| Crystal | Symmetry | System | Functional | Remark | Result |
|---|---|---|---|---|---|
| dissociative electron attachment to gas-phase ZrHCl2 yielding ZrCl2⁻ + H | - | - | ωB97M-V//ωB97X-D3(BJ) | not checked against measurements | thermodynamic threshold energy at 0 K 1.56 eV |
| bismuth-doped SiGe (F-43m) with a dopant concentration of 8.7×10²⁰ atoms/cm³ (3.7% of the silicon replaced) | - | ordered alloy, periodic dopants (q = 0, site sym. -43m), undoped r2SCAN cell | r²SCAN | not checked against measurements | average Bi nearest-neighbor distance 2.663 Å; Bi displacement from the substitutional site 0.00 Å; mean nearest-neighbour distance at the substitution site in the pristine host 2.402 Å |
| gas-phase dissociative electron attachment e⁻ + CH2(SiMe3)2 → CH2SiMe3⁻ + SiMe3 | - | parent molecule: bis(trimethylsilyl)methane | r²SCAN-D4//ωB97X-D3(BJ) | not checked against measurements | thermodynamic threshold energy at 0 K 2.92 eV |
| gaseous Cu(iPr-amd)2 | - | iPr-amd: N,N'-diisopropylacetamidinato | ωB97M-V//PBE0-D3(BJ) | - | ground-state 2S+1 2 |
| bare Cu(111) surface | - | (cyclopentadienyl)tris(dimethylamido)hafnium adsorbed on a full inhibitor layer of ethanethiol (bound by EtSH → C2H5S* + ½ H2; 6.1 per nm²), less one molecule per cell,, lateral cell area: 1.48 nm² | optB88-vdW//r²SCAN+rVV10 | not checked against measurements | molecular E_ads, negative for exothermic adsorption -0.99 eV |
| amorphous In-Ga-Zn oxide (In:Ga:Zn = 5:1:6) | - | Zn atom (neighbours O at 1.94, 1.99 and 2.14 Å; H at 1.58 Å; nearest metal Zn at 2.77 Å; 1.58 Å from the defect) at an O vacancy holding one H (charge -1; as H on metal; the missing O was bonded to 2 In and 2 Zn; nearest metals Zn at 1.8 Å, In at 2.0 Å, Zn at 2.3 Å, In at 2.7 Å and In at 3.7 Å) | r²SCAN ΔSCF | not checked against measurements; a learned potential made the glass; it may ionize in a larger cell; metals trap two of the electrons, and in HSE06 such forms are almost never as stable as charge +1; without the cell's charged background, about 0.2 eV higher per unit of positive charge | ΔE_B(Zn 2p) with respect to the pristine-film Zn average 0.08 eV |
| AlN (wurtzite), Ca content 8.33% and Hf content 8.33% of cation sites | - | (0001) film, biaxial strain ε = -1%, one quasi-random cation arrangement in an Al40Ca4Hf4N48 cell | r²SCAN+rVV10 | - | Al effective coordination number 3.9; d_mean(Al), bond length 1.893 Å; Ca effective coordination number 4.0; d_mean(Ca), bond length 2.239 Å; Hf effective coordination number 4.1; d_mean(Hf), bond length 2.044 Å |
| gas-phase ion-pair formation e⁻ + InBr3(PMe3) → InBr3⁻ + PMe3⁺ + e⁻ | - | - | B2GP-PLYP-D3(BJ)//ωB97X-D3(BJ) | not checked against measurements | thermodynamic threshold energy at 0 K 6.83 eV |
| *SiF2I2 → *SiFI2 + *F on CoSi2(111) (Si-terminated) | - | - | harmonic transition-state theory on rev-vdW-DF2 | this method missed its lab check on barriers; the path may rise further; only an estimate, as no saddle converged | log₁₀ of the forward rate constant k_f (s⁻¹) at 200 °C 2.1; log₁₀ of the forward rate constant k_f (s⁻¹) at 300 °C 3.9; log₁₀ of the forward rate constant k_f (s⁻¹) at 400 °C 5.2; log10(k_rev/s⁻¹) at 300 °C, per site at unit coverages -2.0; reactive sticking coefficient at 300 °C (log10) -9.4 |
| amorphous indium gallium oxide (In:Ga = 1:1 in atomic ratio) with interstitial hydrogen | - | - | r²SCAN + transition-state theory | a learned potential made the glass; the activation energy is too high, to judge by measurements | standard deviation over samples of the activation energy of the defect's diffusivity at charge +1, 100 to 400 °C 0.14 eV |
| two-atom system of uncharged Be and K in free space | - | lowest-energy spin-unrestricted solution found | scalar-relativistic r²SCAN | - | expectation value of S² at a separation of 0.7 Å 3.75; expectation value of S² at a separation of 0.8 Å 0.76; expectation value of S² at a separation of 0.9 Å 0.76; expectation value of S² at a separation of 1 Å 0.76; expectation value of S² at a separation of 1.1 Å 3.75; expectation value of S² at a separation of 1.2 Å 3.75 |
| Ti5Si3 | No. 193 | vacancy-assisted Cu migration, Ti-site substitutional–vacancy pair, vacancy also on the Ti site | r²SCAN | this method missed its lab check | extrinsic diffusion activation energy (fixed vacancy concentration) 2.37 eV |
| amorphous Ga2O3 (a-Ga2O3) | - | hydroxyl's O at interstitial H (charge -1; with two electrons trapped on metals) | HSE06 ΔSCF on r²SCAN geometries | a learned potential made the glass; most sites include a lasting rearrangement of the glass; most sites are probably less stable than at charge +1 | site-to-site variation (1σ) in the O 1s core-level shift across 16 sites 0.58 eV |
| thermal atomic layer deposition of Mo on Mo(321) from Mo(CO)6 and O2, with Mo(CO)6 dosed first | - | doses: 10 Pa for 2 s then 100 Pa for 10 s, with 5 s purges | a mean-field microkinetic model on optB88-vdW//rev-vdW-DF2 (worse than guessing on published processes) | this model missed its lab check; every site acts as a step edge in the model; the model has no sink for the precursor's carbon, so any that stays limits growth; saturation is unsure, as dense layers rebuild the surface; self-limited growth, with solid MoO2 favoured; the precursor alone deposits more if its residues can form a compound | net areal density of Mo atoms added per cycle at 100 °C 3.1 atoms/nm² |
| β-Si3N4(0001) surface with OH and NH densities of 6.0 and 6.0 nm⁻², respectively | - | reaction O-[C4H12NSi]* + Hf(NMe2)4 → O-Hf(NMe2)3* + [C4H12NSi]NMe2 (Hf(NMe2)4 = tetrakis(dimethylamido)hafnium) at a full inhibitor layer of bis(dimethylamino)dimethylsilane (bound by SiMe2(NMe2)2 + H* → SiC4H12N* + C2H7N; 2.0 per nm²), less one molecule per cell,, 1.50 nm² supercell, gas pressure 10 Pa | transition-state theory on optB88-vdW//r²SCAN+rVV10 | not checked against measurements; a structure isn't fully relaxed; an upper limit; from a constrained structure, not a true saddle; the final products' energy is unknown; the slab has a lower form; the true top may be higher; with estimated vibrations | log10 of the net turnover frequency in s⁻¹ at 150 °C, neglecting competing reactions -13.3; log10 of the net turnover frequency in s⁻¹ at 250 °C, neglecting competing reactions -10.9; log10 of the net turnover frequency in s⁻¹ at 350 °C, neglecting competing reactions -9.8 |
| amorphous phase of In-Ga-Zn-O with 1:1:4 cation stoichiometry | - | O atom (bonded to 1 In and 3 Zn at 2.00 to 2.11 Å), melt-quench model no. 1, without defects | r²SCAN with semicore states | such values missed their lab check; a learned potential made the glass | ¹⁷O QCC (C_Q) 3.24 MHz |